Within GGA-PBEsol, TiO2:Ca (rutile, 2 Ca_Ti + 2 V_O in 8 f.u.) (lowest arrangement found, stress-free, space group Amm2, the ideal rutile cell's axes a ≤ b, single domain at 0 K and fixed strain) (remark: the same calculation in r2SCAN+rVV10 missed its lab check; the rutile cell is probably only metastable; the rutile cell is partly reconstructed; its symmetry isn't settled; undoped rutile TiO2 comes out much too soft) is found to have a Tr(ε_static)/3 of 23.5, a static relative permittivity along the a axis of 20.2, a b-axis static k value of 20.2 and a static dielectric constant along c of 30.0.
Nb,N-codoped t-ZrO2 (P42/nmc) with 12.5% Nb on the cation sublattice and 6.25% N on the anion sublattice (stress-free, one quasi-random Zr28Nb4O60N4 cell) was studied in r²SCAN (remark: the same calculation in r2SCAN+rVV10 missed its lab check; the tetragonal cell is distorted, and is tetragonal only on average), where its εr^S (static, mean) equals 44.4, its smallest principal value of εr^S (static) equals 19.3, its intermediate principal low-frequency dielectric constant at constant strain, ionic plus electronic equals 54.4 and its largest principal static relative permittivity ε^S equals 59.5.
Hf0.5Zr0.5O2 with the monoclinic P21/c structure, Mg acceptors on 3.12% of the cation sublattice, O-site vacancies (1.56%) providing charge compensation (stress-free, one quasi-random Zr16Hf15MgO63 cell) was studied in GGA-PBEsol, where its εr^S (static, mean) equals 19.1, its smallest principal value of εr^S (static) equals 15.9, its intermediate principal low-frequency dielectric constant at constant strain, ionic plus electronic equals 19.9 and its largest principal static relative permittivity ε^S equals 21.6.
Within LDA, Hf-substituted rutile TiO2 (1 Hf_Ti per 8-f.u. cell) ((110) film clamped to the lattice of SnO2, space group Cm, the ideal rutile cell's axes a ≤ b, single domain at 0 K and fixed strain) (remark: the same calculation in r2SCAN+rVV10 missed its lab check; functionals give different space groups; for one orientation of the dopants; the cell is polar, so this may be a frozen ferroelectric's response; undoped rutile TiO2 comes out much too soft) is found to have a Tr(ε_static)/3 of 124, an out-of-plane static dielectric constant of 90.1, a static relative permittivity along the a axis of 78.4, a b-axis static k value of 78.4 and a static dielectric constant along c of 214.
Within r²SCAN, tetragonal P42/nmc Hf0.75Zr0.25O2 with Sc substituting 6.25% of the cation sites and charge-compensating vacancies on 1.56% of the O sites (stress-free, one quasi-random Hf23Zr7Sc2O63 cell) (remark: the same calculation in r2SCAN+rVV10 missed its lab check; functionals disagree widely) is found to have an εr^S (static, mean) of 79.5, a smallest principal value of εr^S (static) of 18.9, an intermediate principal low-frequency dielectric constant at constant strain, ionic plus electronic of 82.6 and a largest principal static relative permittivity ε^S of 137.0.
polar orthorhombic (Pca21) ZrO2 with Si on 6.25% of the cation sites (stress-free, one quasi-random Zr30Si2O64 cell) was studied in r²SCAN (remark: the polar phase is strongly distorted), where its εr^S (static, mean) equals 27.8, its static k value along the long a-axis at fixed strain equals 20.2, its clamped static relative permittivity along b equals 30.8 and its polar-axis (c) static dielectric constant, strain-clamped equals 32.4.
monoclinic (P21/c) HfO2 with N on 3.12% of the anion sites and F on 3.12% of the anion sites (stress-free, Hf32O60N2F2 cell) was studied in LDA, where its εr^S (static, mean) equals 17.3, its smallest principal value of εr^S (static) equals 14.5, its intermediate principal low-frequency dielectric constant at constant strain, ionic plus electronic equals 18.1 and its largest principal static relative permittivity ε^S equals 19.2.
monoclinic (P21/c) ZrO2 with Y on 12.5% of the cation sites and Mo on 6.25% of the cation sites (stress-free, one quasi-random Zr26Y4Mo2O64 cell) was studied in r²SCAN, where its εr^S (static, mean) equals 21.7, its smallest principal value of εr^S (static) equals 17.1, its intermediate principal low-frequency dielectric constant at constant strain, ionic plus electronic equals 22.9 and its largest principal static relative permittivity ε^S equals 25.0.
polar orthorhombic (Pca21) Hf0.5Zr0.5O2 with La on 12.5% of the cation sites and compensating vacancies on 3.12% of the O sites ((111) film at 0% biaxial strain, one quasi-random Hf14Zr14La4O62 cell) was studied in r²SCAN (remark: not checked against measurements), where its εr^S (static, mean) equals 28.2, its static relative permittivity εr along the film normal at constant strain equals 27.0, its mean high-frequency relative permittivity equals 4.78, its static k value along the long a-axis at fixed strain equals 24.7, its clamped static relative permittivity along b equals 27.1 and its polar-axis (c) static dielectric constant, strain-clamped equals 32.8.
Hf0.5Zr0.5O2 with the monoclinic P21/c structure, Be acceptors on 3.12% of the cation sublattice, O-site vacancies (1.56%) providing charge compensation (clamped to the polar phase's (001) plane at +2% biaxial strain, in its own lowest orientation, one quasi-random Zr16Hf15BeO63 cell) was studied in GGA-PBEsol (remark: not checked against measurements), where its εr^S (static, mean) equals 18.9, its clamped static ε⊥ with the long axis and the twofold axis in-plane equals 21.3, its mean high-frequency relative permittivity equals 5.03, its smallest principal value of εr^S (static) equals 16.0, its intermediate principal low-frequency dielectric constant at constant strain, ionic plus electronic equals 19.5 and its largest principal static relative permittivity ε^S equals 21.3.
HfO2 with the monoclinic P21/c structure, Nd acceptors on 6.25% of the cation sublattice, O-site vacancies (1.56%) providing charge compensation (clamped to the polar phase's (111) plane at +2% biaxial strain, in its own lowest orientation, one quasi-random Hf30Nd2O63 cell) was studied in r²SCAN+rVV10 (remark: not checked against measurements), where its εr^S (static, mean) equals 18.8, its strain-clamped static relative permittivity normal to the film, long axis at about 55° and twofold axis at about 55° to the normal, which lies in the obtuse angle equals 19.4, its mean high-frequency relative permittivity equals 4.69, its smallest principal value of εr^S (static) equals 16.2, its intermediate principal low-frequency dielectric constant at constant strain, ionic plus electronic equals 19.5 and its largest principal static relative permittivity ε^S equals 20.8.
Within r²SCAN+rVV10 with PBEsol's Born charges and ε∞, perovskite SrTiO3 with 1 Ti replaced by Hf in a supercell of 4 formula units ((001) film clamped to the lattice of SrMoO3, space group P1, pseudocubic axes a ≤ b, single domain at 0 K and fixed strain) (remark: this method missed its lab check; for one orientation of the dopants; the cell is polar, so this may be a frozen ferroelectric's response; omits the quantum motion that keeps real SrTiO3 non-polar) is found to have a Tr(ε_static)/3 of 71.0, an out-of-plane static dielectric constant of 52.8, a static relative permittivity along the a axis of 77.8, a b-axis static k value of 82.5 and a static dielectric constant along c of 52.8.
Within LDA, baddeleyite-type (P21/c) HfO2 with 1.56% of O sites left empty and no charge compensation of the vacancies (clamped to the polar phase's (111) plane at +2% biaxial strain, in its own lowest orientation, Hf32O63 cell) (remark: not checked against measurements) is found to have an εr^S (static, mean) of 18.6, a strain-clamped static relative permittivity normal to the film, long axis at about 55° and twofold axis at about 55° to the normal, which lies in the obtuse angle of 19.3, a mean high-frequency relative permittivity of 5.34, a smallest principal value of εr^S (static) of 15.4, an intermediate principal low-frequency dielectric constant at constant strain, ionic plus electronic of 19.8 and a largest principal static relative permittivity ε^S of 20.6.
Within GGA-PBEsol, polar orthorhombic Hf0.5Zr0.5O2 whose cation sites are 3.12% La and 3.12% Y, with 1.56% of the O sites vacant to compensate (stress-free, one quasi-random Hf15Zr15LaYO63 cell) is found to have an εr^S (static, mean) of 24.7, a static k value along the long a-axis at fixed strain of 21.8, a clamped static relative permittivity along b of 26.2 and a polar-axis (c) static dielectric constant, strain-clamped of 26.0.
Within GGA-PBEsol, Ruddlesden-Popper Sr2TiO4 with 1 Sr replaced by La and 1 Ti replaced by Sc per 4 formula units (lowest arrangement found, stress-free, space group P1, the ideal Ruddlesden-Popper cell's axes a ≤ b, single domain at 0 K and fixed strain) (remark: the same calculation in r2SCAN+rVV10 missed its lab check; the cell is polar, so this may be a frozen ferroelectric's response) is found to have a Tr(ε_static)/3 of 66.2, a static relative permittivity along the a axis of 80.8, a b-axis static k value of 96.0 and a static dielectric constant along c of 21.8.
tetragonal (P42/nmc) HfO2 with Si on 6.25% of the cation sites, with the dopants filling adjacent cation planes in turn, normal to the polar phase's c axis (stress-free, Hf30Si2O64 cell) was studied in r²SCAN (remark: the same calculation in r2SCAN+rVV10 missed its lab check; the tetragonal cell is distorted, and is tetragonal only on average; the cell is held, and may deform if free; linear only in small fields), where its εr^S (static, mean) equals 38.0, its smallest principal value of εr^S (static) equals 19.0, its intermediate principal low-frequency dielectric constant at constant strain, ionic plus electronic equals 40.7 and its largest principal static relative permittivity ε^S equals 54.1.
Hf0.5Zr0.5O2 with the monoclinic P21/c structure, Al acceptors on 12.5% of the cation sublattice, O-site vacancies (3.12%) providing charge compensation (clamped to the polar phase's (111) plane at -2% biaxial strain, in its own lowest orientation, one quasi-random Hf14Zr14Al4O62 cell) was studied in GGA-PBEsol (remark: not checked against measurements; the monoclinic phase is strongly distorted), where its εr^S (static, mean) equals 21.5, its static relative permittivity perpendicular to the film, strain fixed, long axis ~55° and twofold axis ~55° from the normal, normal in its acute angle equals 19.4, its mean high-frequency relative permittivity equals 4.89, its smallest principal value of εr^S (static) equals 16.2, its intermediate principal low-frequency dielectric constant at constant strain, ionic plus electronic equals 21.8 and its largest principal static relative permittivity ε^S equals 26.6.
baddeleyite-type (P21/c) Hf0.5Zr0.5O2 with 1.56% of O sites left empty and no charge compensation of the vacancies (clamped to the polar phase's (001) plane at +2% biaxial strain, in its own lowest orientation, one quasi-random Hf16Zr16O63 cell) was studied in r²SCAN+rVV10 (remark: not checked against measurements), where its εr^S (static, mean) equals 18.3, its clamped static ε⊥ with the long axis and the twofold axis in-plane equals 21.0, its mean high-frequency relative permittivity equals 4.87, its smallest principal value of εr^S (static) equals 15.3, its intermediate principal low-frequency dielectric constant at constant strain, ionic plus electronic equals 18.6 and its largest principal static relative permittivity ε^S equals 21.1.
polar o-ZrO2 with 12.5% of the cations replaced by La and 3.12% of the O sites left vacant as compensation ((001) film at +2% biaxial strain, one quasi-random Zr28La4O62 cell) was studied in r²SCAN+rVV10 (remark: not checked against measurements; the polar phase is strongly distorted), where its εr^S (static, mean) equals 35.2, its static relative permittivity εr along the film normal at constant strain equals 44.3, its mean high-frequency relative permittivity equals 4.91, its static k value along the long a-axis at fixed strain equals 24.6, its clamped static relative permittivity along b equals 36.7 and its polar-axis (c) static dielectric constant, strain-clamped equals 44.3.
Within r²SCAN, tetragonal P42/nmc ZrO2 with Gd substituting 12.5% of the cation sites and charge-compensating vacancies on 3.12% of the O sites (clamped to the polar phase's (001) plane at -2% biaxial strain, in its own lowest orientation, one quasi-random Zr28Gd4O62 cell) (remark: the same calculation in r2SCAN+rVV10 missed its lab check; the tetragonal cell is distorted, and is tetragonal only on average) is found to have an εr^S (static, mean) of 32.1, a static dielectric constant ε33 along the film normal (fixed strain, 4-fold axis along the normal) of 27.4, a smallest principal value of εr^S (static) of 26.4, an intermediate principal low-frequency dielectric constant at constant strain, ionic plus electronic of 33.9 and a largest principal static relative permittivity ε^S of 35.9.
rs-MgO (16-f.u. supercell, 1 Mg replaced with Be) (stress-free, space group R3m, pseudocubic axes a ≤ b ≤ c, single domain at 0 K and fixed strain) was studied in r²SCAN+rVV10 with PBEsol's Born charges and ε∞ (remark: this method missed its lab check; r2SCAN+rVV10 misses the rise in permittivity seen in real (Be,Mg)O films), where its Tr(ε_static)/3 equals 9.80, its static relative permittivity along the a axis equals 9.80, its b-axis static k value equals 9.80 and its static dielectric constant along c equals 9.80.
polar orthorhombic (Pca21) HfO2 with Ti on 3.12% of the cation sites (stress-free, one quasi-random Hf31TiO64 cell) was studied in GGA-PBEsol, where its εr^S (static, mean) equals 23.4, its static k value along the long a-axis at fixed strain equals 20.9, its clamped static relative permittivity along b equals 26.0 and its polar-axis (c) static dielectric constant, strain-clamped equals 23.3.
Within r²SCAN, Y+Ta co-substituted Hf0.5Zr0.5O2 with the tetragonal P42/nmc structure (cation-site fractions: 6.25% Y, 6.25% Ta) (clamped to the polar phase's (001) plane at -2% biaxial strain, in its own lowest orientation, one quasi-random Hf14Zr14Y2Ta2O64 cell) (remark: the same calculation in r2SCAN+rVV10 missed its lab check; the tetragonal cell is distorted, and is tetragonal only on average; functionals disagree widely) is found to have an εr^S (static, mean) of 28.7, a static dielectric constant ε33 along the film normal (fixed strain, 4-fold axis along the normal) of 18.6, a smallest principal value of εr^S (static) of 18.6, an intermediate principal low-frequency dielectric constant at constant strain, ionic plus electronic of 31.8 and a largest principal static relative permittivity ε^S of 35.6.
Within r²SCAN, In+Nb co-substituted ZrO2 with the tetragonal P42/nmc structure (cation-site fractions: 3.12% In, 3.12% Nb) (stress-free, one quasi-random Zr30InNbO64 cell) (remark: the same calculation in r2SCAN+rVV10 missed its lab check) is found to have an εr^S (static, mean) of 61.6, a smallest principal value of εr^S (static) of 18.1, an intermediate principal low-frequency dielectric constant at constant strain, ionic plus electronic of 80.1 and a largest principal static relative permittivity ε^S of 86.6.